| crystal | space group | system | functional | remark | energy of substitution [eV] |
|---|---|---|---|---|---|
| orthorhombic ZrTiSi4 | Amm2, no. 38 | Mo_{Ti}, 1 of 5 replaced | r²SCAN | - | 1.50 |
| tetragonal Ta2VO6 | P4_2/mnm, no. 136 | Cr_{V}, 1 of 4 replaced | GGA-PBEsol | not the ground state; doubtful | 1.02 |
| tetragonal YTi2Ga4 | I4/mmm, no. 139 | Si_{Ga}, 1 of 16 replaced | PET-MAD-S 1.6 (machine-learned potential) | - | -0.14 |
| hexagonal La3Y | P6_3/mmc, no. 194 | Ca_{Y}, 1 of 6 replaced | SevenNet-0 (machine-learned potential) | - | 0.17 |
| C54 titanium disilicide | Fddd, no. 70 | Sn_{Si}, +2.4% biaxial strain in the (001) plane, 1/24 doping | r²SCAN | doubtful: it includes the strain energy of another functional's geometry | 0.99 |
| trigonal Al2AsSb | P3m1, no. 156 | P_{As}, 1 of 9 replaced | MACE-MPA-0 (machine-learned potential) | - | -0.14 |
| orthorhombic RbKAl2F8 | Cmmm, no. 65 | Ga_{Al}, 1 of 4 replaced | PET-OMat-S (machine-learned potential) | - | 3.81 |
| monoclinic ZrTiTe4 | P2/m, no. 10 | Hf_{Ti}, 1 of 4 replaced | MACE-MPA-0 (machine-learned potential) | doubtful: it includes the strain energy of another functional's geometry | -0.39 |